DFT results

Q: What does r2SCAN meta-GGA give for FePt$_{3}$Cu [C2/c]?
A: The ρλ along the worst axis is 20.1 ×10⁻¹⁶ Ω m² and the spin polarization P of the electric current is 53 %.

Q: What does r2SCAN meta-GGA give for Ti$_{4}$ZnGa$_{3}$ [Fmmm]?
A: The ρλ along the worst axis is 15.9 ×10⁻¹⁶ Ω m².

Q: What does r2SCAN meta-GGA give for Ba3Ni(CN)3 [P63/m]?
A: The ρλ along the worst axis is 181 ×10⁻¹⁶ Ω m².

Q: What does r2SCAN meta-GGA give for BaPdPt2Si2 [P-3m1]?
A: The ρλ along the worst axis is 73.9 ×10⁻¹⁶ Ω m².

Task: estimate the r2SCAN meta-GGA result for YbAlB4 [Pbam].
Answer: ρλ along the worst axis 36.4 ×10⁻¹⁶ Ω m²

Q: What does r2SCAN meta-GGA give for Au4InGa2 [R-3m]?
A: The ρλ along the worst axis is 12.2 ×10⁻¹⁶ Ω m².

Q: What does r2SCAN+rVV10 give for SnTeSe$_{4}$ [P2/m]?
A: The ρλ along the worst axis is 874 ×10⁻¹⁶ Ω m².

Task: estimate the r2SCAN+rVV10 result for NiMnSe$_{4}$ [P2/m].
Answer: ρλ along the worst axis 28.1 ×10⁻¹⁶ Ω m² and spin polarization P of the electric current 62 %

Task: estimate the r2SCAN meta-GGA result for Sr6CaMg5 [Cmmm].
Answer: ρλ along the worst axis 29.3 ×10⁻¹⁶ Ω m²

Task: estimate the r2SCAN meta-GGA result for CrMn$_{4}$Co$_{10}$Si$_{5}$ [R$\bar{3}$m].
Answer: ρλ along the worst axis 44.4 ×10⁻¹⁶ Ω m² and spin polarization P of the electric current 100 %

Q: What does r2SCAN meta-GGA give for Gd$_{2}$PtAl$_{6}$Si$_{4}$ [R$\bar{3}$m]?
A: The ρλ along the worst axis is 91.2 ×10⁻¹⁶ Ω m² and the spin polarization P of the electric current is 8 %.

Q: What does r2SCAN meta-GGA give for La3Ni3Ru [C2/m]?
A: The ρλ along the worst axis is 35.1 ×10⁻¹⁶ Ω m².

Q: What does r2SCAN+rVV10 give for Y$_{3}$Ru$_{2}$ [I4/mmm]?
A: The ρλ along the worst axis is 18.1 ×10⁻¹⁶ Ω m².

Task: estimate the r2SCAN meta-GGA result for PrAgAl2 [R-3m].
Answer: ρλ along the worst axis 31.2 ×10⁻¹⁶ Ω m²

Q: What does r2SCAN+rVV10 give for Ba3Ge2Sb2 [Immm]?
A: The ρλ along the worst axis is 63.5 ×10⁻¹⁶ Ω m².

Q: What does r2SCAN meta-GGA give for MnCuAl$_{2}$ [P4/mmm]?
A: The ρλ along the worst axis is 12.4 ×10⁻¹⁶ Ω m² and the spin polarization P of the electric current is 45 %.

Task: estimate the r2SCAN meta-GGA result for ScHfRuRh [P4mm].
Answer: ρλ along the worst axis 31.2 ×10⁻¹⁶ Ω m²

Q: What does r2SCAN meta-GGA give for Mg$_{2}$Pd$_{2}$Zn$_{3}$ [C2/m]?
A: The ρλ along the worst axis is 20.1 ×10⁻¹⁶ Ω m².

Task: estimate the r2SCAN meta-GGA result for Sc3IrGe2 [Pnma].
Answer: ρλ along the worst axis 69.9 ×10⁻¹⁶ Ω m²

Q: What does r2SCAN meta-GGA give for Ta$_{3}$C$_{2}$ [R$\bar{3}$m]?
A: The ρλ along the worst axis is 17.5 ×10⁻¹⁶ Ω m².

Q: What does r2SCAN meta-GGA give for SrPd$_{2}$P$_{4}$ [Fddd]?
A: The ρλ along the worst axis is 30.5 ×10⁻¹⁶ Ω m².

Q: What does r2SCAN meta-GGA give for Mg5NiPd6 [Immm]?
A: The ρλ along the worst axis is 22.6 ×10⁻¹⁶ Ω m² and the spin polarization P of the electric current is 42 %.

Task: estimate the r2SCAN meta-GGA result for Ba$_{4}$Nb$_{14}$O$_{23}$ [Cmmm].
Answer: ρλ along the worst axis 94.6 ×10⁻¹⁶ Ω m²

Q: What does r2SCAN meta-GGA give for BaNiRhCu [R3m]?
A: The ρλ along the worst axis is 116 ×10⁻¹⁶ Ω m².

Q: What does r2SCAN meta-GGA give for YIrGa$_{4}$ [Pmma]?
A: The ρλ along the worst axis is 31.7 ×10⁻¹⁶ Ω m².

Q: What does r2SCAN meta-GGA give for Mg2InGa9 [P4/mmm]?
A: The ρλ along the worst axis is 10.1 ×10⁻¹⁶ Ω m².

Q: What does r2SCAN meta-GGA give for W$_{3}$Cr$_{3}$B$_{4}$ [Amm2]?
A: The ρλ along the worst axis is 21.1 ×10⁻¹⁶ Ω m².

Q: What does r2SCAN meta-GGA give for CaLa$_{2}$Pd$_{4}$Ge$_{3}$ [P$\bar{4}$m2]?
A: The ρλ along the worst axis is 29.5 ×10⁻¹⁶ Ω m².

Q: What does r2SCAN meta-GGA give for MgAu4ZnAl2 [R-3m]?
A: The ρλ along the worst axis is 11.1 ×10⁻¹⁶ Ω m².

Task: estimate the r2SCAN meta-GGA result for Ti$_{3}$NiRu$_{2}$ [P4/mmm].
Answer: ρλ along the worst axis 25.3 ×10⁻¹⁶ Ω m²

Q: What does r2SCAN meta-GGA give for Hf$_{3}$Rh$_{2}$IrGa$_{3}$ [P$\bar{6}$2m]?
A: The ρλ along the worst axis is 35.9 ×10⁻¹⁶ Ω m².

Q: What does r2SCAN meta-GGA give for SrIrPdGe$_{2}$ [I$\bar{4}$m2]?
A: The ρλ along the worst axis is 21.4 ×10⁻¹⁶ Ω m².